Computed values

r2SCAN+rVV10 predicts that the (102) surface of ZrTiAs (Pnma) has a specific surface energy of 2.2 J/m2.